DFT results

| Crystal | Symmetry | Functional | Formation energy [eV per atom] |
|---|---|---|---|
| orthorhombic Co6 Sc5 Zr1 | Cmmm | DFT-r2SCAN | -0.32 |
| Ce2Sc3Si4 | Pnma | DFT-r2SCAN | -0.83 |
| Sr2PtIn2 | C2/m | DFT-r2SCAN | -0.72 |
| hexagonal Al3 Pd1 Ta2 | P6₃/mmc | DFT-r2SCAN | -0.58 |
| Co2PdPt | Cmmm | DFT-r2SCAN | -0.05 |
| monoclinic Nb2 Pd1 Sn1 | P2₁/m | DFT-r2SCAN | -0.29 |
| rhombohedral In3 K3 O8 Os1 | R3̄m | DFT-r2SCAN | -1.65 |
| KCo2PdBr8 | P-1 | r2SCAN+U+rVV10 | -0.71 |
| La3MgO | Imm2 | r2SCAN+rVV10 | -1.23 |
| Sc4FePt3 | P4/mmm | DFT-r2SCAN | -0.97 |
| orthorhombic Bi1 S3 Ti1 | Pnma | r2SCAN+rVV10 | -1.03 |
| orthorhombic C1 Fe11 Ti1 Y1 | Imm2 | DFT-r2SCAN | -0.06 |
| Ti2Mo13 | P-1 | DFT-r2SCAN | -0.10 |
| Pd5ZnAl4 | P4/mmm | DFT-r2SCAN | -0.84 |
| cubic Al1 Sc7 | Fm3̄m | DFT-r2SCAN | -0.04 |
| monoclinic K3 S3 Tl1 | C2/m | r2SCAN+rVV10 | -1.06 |
| rhombohedral Hg1 O8 Pb1 Tc2 | R3̄m | DFT-r2SCAN | -1.32 |
| orthorhombic Nb1 Pt4 Rh1 | Cmmm | DFT-r2SCAN | -0.53 |
| MnAu14Al | P4/mmm | DFT-r2SCAN | -0.11 |
| monoclinic Au1 Cs1 Tl1 | P2₁/c | DFT-r2SCAN | -0.24 |
| monoclinic Ag2 S1 Se2 Te1 | Cc | r2SCAN+rVV10 | -0.08 |
| triclinic C₂₄H₂₄N₂O₁₂ | P1̄ | r2SCAN+rVV10 | -0.45 |
| orthorhombic Fe1 Ge1 Mn1 | Pnma | DFT-r2SCAN | -0.16 |
| LaFeAl5 | P4/mmm | DFT-r2SCAN | -0.25 |